Calculated properties

Compound	Space group	Functional	low-frequency dielectric constant used as input to AMSET	Effective energy of the polar optical phonons [meV]
Zn4SeS3	R3m	phonons at Γ and the response to a field (r2SCAN+rVV10)	8.7	40
Ba$_3$BiN	P6$_3$/mmc	phonons at Γ and the response to a field (r2SCAN)	34.5	20